{"compound": "fully OH-covered 4H-SiC(0001) with one OH on each top Si site", "system": "reaction Ru(dmbd)(CO)3 → Ru(dmbd)(CO)2* + CO (Ru(dmbd)(CO)3 = tricarbonyl(2,3-dimethylbutadiene)ruthenium), 0.98 nm² supercell", "method": "HSE06-D3(BJ)//r2SCAN+rVV10", "remark": "r2SCAN+rVV10 missed its lab check on barriers; from a constrained structure, not a true saddle; on the hexagonally stacked one of this polytype's two terraces", "reaction barrier from the adsorbed state [eV]": 2.07, "apparent activation energy relative to the separated reactants [eV]": 1.45}
{"compound": "bare (110) face of molybdenum", "system": "reaction ZnEt2 → ZnEt* + Et* (ZnEt2 = diethylzinc) at a full inhibitor layer of butanethiol (bound by BuSH → C4H9S* + ½ H2; 5.9 per nm²), less one molecule per cell,, cell footprint 1.54 nm², gas pressure set to 10 Pa", "method": "transition-state theory on r2SCAN+rVV10", "remark": "not checked against measurements; from a constrained structure, not a true saddle; the product can fall back, so it assumes a further step that takes 1 s; the top may be a constrained point on the way into the layer; with estimated vibrations", "log10 of the net rate per site in s⁻¹ at 150 °C, ignoring competing reactions": 1.0, "log10 of the net rate per site in s⁻¹ at 250 °C, ignoring competing reactions": 0.8, "log10 of the net rate per site in s⁻¹ at 350 °C, ignoring competing reactions": -0.5}
{"compound": "bare β-Mo2N(001)", "system": "(dimethylamino)trimethylsilane adsorbed, 1.44 nm² cell", "method": "transition-state theory on rev-vdW-DF2//r2SCAN+rVV10", "remark": "not checked against measurements; its electronic state is in doubt; r2SCAN+rVV10's magnetism here may be an artefact; the slab has a lower form", "Ea(molecular desorption, 250 °C) in the Arrhenius rate law [eV]": 1.28, "log10(k_des/s⁻¹) for molecular desorption at 150 °C": 4.4, "log10(k_des/s⁻¹) for molecular desorption at 250 °C": 7.4, "log10(k_des/s⁻¹) for molecular desorption at 350 °C": 9.3, "log10(k_des/s⁻¹) for molecular desorption at 450 °C": 10.7}
{"compound": "a-Si3N4 surface bearing 4.3 NH2 groups and 4.3 NH groups per nm²", "system": "reaction N-H* + NiCp2 → N-Ni(C5H5)* + CpH (NiCp2 = bis(cyclopentadienyl)nickel), 1.16 nm² supercell", "method": "r2SCAN+rVV10", "remark": "its edge-sharing tetrahedra may be unusually reactive; one patch of a glass that a learned potential made; the slab has a lower form", "Ni–N bond length of the newly formed bond in the product [Å]": 1.81}
{"compound": "amorphous HfO2 with 6.7 OH/nm²", "system": "(cyclopentadienyl)trimethoxohafnium adsorbed on a full inhibitor layer of aniline (bound by aniline + OH* → C6H6N* + H2O; 4.2 per nm²), less one molecule per cell,, 1.19 nm² supercell", "method": "transition-state theory on rev-vdW-DF2//r2SCAN+rVV10", "remark": "not checked against measurements; it binds more strongly between the inhibitors; one patch of a glass that a learned potential made; rates may be too high at low temperature; with estimated vibrations", "Ea(molecular desorption, 250 °C) in the Arrhenius rate law [eV]": 0.70, "log10(k_des/s⁻¹) for molecular desorption at 150 °C": 9.9, "log10(k_des/s⁻¹) for molecular desorption at 250 °C": 11.6, "log10(k_des/s⁻¹) for molecular desorption at 350 °C": 12.6}
{"compound": "bare Si-Co-Si-terminated CoSi2(111) surface", "system": "HfCl4 adsorbed on a full inhibitor layer of aniline (bound by aniline → C6H6N* + H*; 3.6 per nm²), less one molecule per cell,, 1.10 nm² supercell", "method": "transition-state theory on optB88-vdW//r2SCAN+rVV10", "remark": "not checked against measurements; with estimated vibrations", "Ea(molecular desorption, 250 °C) in the Arrhenius rate law [eV]": 1.08, "log10(k_des/s⁻¹) for molecular desorption at 150 °C": 4.1, "log10(k_des/s⁻¹) for molecular desorption at 250 °C": 6.6, "log10(k_des/s⁻¹) for molecular desorption at 350 °C": 8.2}
{"compound": "hydroxylated (0001) surface of wurtzite ZnO with 5.6 bridging OH groups per nm²", "system": "Mo(CO)6 adsorbed, cell footprint 1.08 nm², gas pressure set to 10 Pa", "method": "transition-state theory on r2SCAN+rVV10", "remark": "not checked against measurements; the polar slab has an unscreened field", "log10 of the equilibrium fractional coverage by the intact molecule at 250 °C, ignoring reactions": -8.1}
{"compound": "bare (0001) face of ruthenium", "system": "reaction [C6H5O]* + Ru(tmm)(CO)3 → [C6H5O]Ru(tmm)(CO)2* + CO (Ru(tmm)(CO)3 = tricarbonyl(trimethylenemethane)ruthenium) at a full inhibitor layer of phenol (bound by phenol → C6H5O* + ½ H2; 2.5 per nm²), 1.57 nm² supercell", "method": "r2SCAN+rVV10", "reacting Ru···O separation at the transition state [Å]": 3.04, "reacting Ru···C separation at the transition state [Å]": 2.94}
{"compound": "amorphous SiO2 with 4.1 OH/nm²", "system": "reaction O-H* + Ru(EtCp)2 → O-Ru(EtCp)* + EtCpH (Ru(EtCp)2 = bis(ethylcyclopentadienyl)ruthenium) at a full inhibitor layer of acetic acid (bound by AcOH + OH* → C2H3O2* + H2O; 3.4 per nm²), less one molecule per cell,, cell footprint 1.45 nm², gas pressure set to 10 Pa", "method": "transition-state theory on ωB97M-V//r2SCAN+rVV10", "remark": "not checked against measurements; one patch of a glass that a learned potential made; the slab has a lower form; with estimated vibrations", "250 °C desorption rate constant of the gaseous product, as log10(k/s⁻¹)": 9.6}
{"compound": "bare (110) face of copper", "system": "reaction [C6H5N]H* + Hf(NMe2)4 → [C6H5N]Hf(NMe2)3* + HNMe2 (Hf(NMe2)4 = tetrakis(dimethylamido)hafnium) at a full inhibitor layer of aniline (bound by aniline → C6H6N* + ½ H2; 3.7 per nm²), 1.08 nm² supercell", "method": "rev-vdW-DF2//r2SCAN+rVV10", "remark": "not checked against measurements; a lower path may exist; an unconfirmed saddle", "apparent activation energy relative to the separated reactants [eV]": 1.19, "reaction barrier from the adsorbed state [eV]": 1.85}
{"compound": "disordered RuO2/Ru(0001) with 3.8 OH nm⁻², a stand-in for ruthenium's native oxide", "system": "MoCl5 adsorbed on a full inhibitor layer of aniline (bound by aniline + OH* → C6H6N* + H2O; 3.8 per nm²), less one molecule per cell,, 1.57 nm² supercell", "method": "optB88-vdW//r2SCAN+rVV10", "remark": "not checked against measurements; its electronic state is in doubt; one patch of a glass that a learned potential made", "molecular adsorption energy (negative if bound) [eV]": -1.50}
{"compound": "amorphous Al2O3 with 7.2 OH/nm²", "system": "reaction O-H* + InMe3 → O-InMe2* + CH4 (InMe3 = trimethylindium) at a full inhibitor layer of (dimethylamino)trimethylsilane (bound by SiMe3(NMe2) + H* → SiC3H9* + C2H7N; 2.7 per nm²), cell footprint 1.11 nm², gas pressure set to 10 Pa", "method": "transition-state theory on r2SCAN+rVV10", "remark": "not checked against measurements; from a constrained structure, not a true saddle; one patch of a glass that a learned potential made; the separated products may be too high; the slab has a lower form; with estimated vibrations", "log10 of the net rate per site in s⁻¹ at 150 °C, ignoring competing reactions": -3.9, "log10 of the net rate per site in s⁻¹ at 250 °C, ignoring competing reactions": -3.3, "log10 of the net rate per site in s⁻¹ at 350 °C, ignoring competing reactions": -2.9}
{"compound": "bare TiN(100)", "system": "reaction Co(iPr-amd)2 → C16H33CoN4* + H* (by C-H scission, with the H going to the surface's N; Co(iPr-amd)2 = bis(N,N'-diisopropylacetamidinato)cobalt), 1.78 nm² cell", "method": "r2SCAN+rVV10", "H–N bond length of the newly formed bond in the product [Å]": 1.07}
{"compound": "pristine (110) surface of NiAl", "system": "reaction Ru(EtCp)2 → C14H17Ru* + H* (by C-H scission; Ru(EtCp)2 = bis(ethylcyclopentadienyl)ruthenium) at a full inhibitor layer of butanethiol (bound by BuSH → C4H9S* + ½ H2; 6.5 per nm²), cell footprint 0.92 nm², gas pressure set to 10 Pa", "method": "transition-state theory on r2SCAN+rVV10", "remark": "not checked against measurements; a surface atom is drawn up, over an unknown barrier; an inhibitor lifts off the surface, over an unknown barrier; crowded by its periodic images; from a constrained structure, not a true saddle; includes a rearrangement of the surface; its electronic state is in doubt; with estimated vibrations", "Arrhenius activation energy of the reaction from the adsorbed state at 250 °C [eV]": 3.36, "log₁₀ of the Arrhenius prefactor for the surface reaction starting from the adsorbed state, in s⁻¹, at 250 °C": 14.0, "log10 of the forward rate constant from the adsorbed state (s⁻¹) at 250 °C": -18.3}
{"compound": "OH-terminated wz-CoO(0001), 5.7 bridge-bonded OH per nm², a model for cobalt's native oxide", "system": "reaction MoCl5 → MoCl4* + Cl* at a full inhibitor layer of butanethiol (bound by BuSH + OH* → C4H9S* + H2O; 5.7 per nm²), cell footprint 1.40 nm², gas pressure set to 10 Pa", "method": "transition-state theory on optB88-vdW//r2SCAN+rVV10", "remark": "not checked against measurements; a higher saddle may lie on the way; a surface atom is drawn up, over an unknown barrier; from a constrained structure, not a true saddle; its electronic state is in doubt; the inhibitors move aside, over an unknown barrier; the top is only an upper limit; the top may be a constrained point on the way into the layer; this method nearly closes the oxide's gap; with estimated vibrations", "log10(forward TOF / s⁻¹) at 400 °C, without the back reaction": -12.5}
{"compound": "bare c-TaN(100) (distorted)", "system": "reaction RuCpEt(CO)2 → C9H9O2Ru* + H* (by C-H scission, on the surface's metal atoms; RuCpEt(CO)2 = dicarbonyl(cyclopentadienyl)(ethyl)ruthenium), 1.54 nm² supercell", "method": "optB88-vdW//r2SCAN+rVV10", "remark": "not checked against measurements; a structure isn't fully relaxed; its electronic state is in doubt; the ideal slab's distortion is peculiar to this cell", "ΔE_rxn (separated reactants → adsorbed products) [eV]": -2.88}